Computed values

| crystal | symmetry | case | theory | remark | result |
|---|---|---|---|---|---|
| L12 Co3Ta (311) surface | - | 4.3-Å-thick slab | r²SCAN | - | total magnetic moment per atom 0.8 μB/atom |
| W4SSe6Te | P3m1 | I substituting for Te, 1 in 4 | DFT-LDA | doubtful: it includes the strain energy of another functional's geometry | substitution energy E_sub 0.8 eV |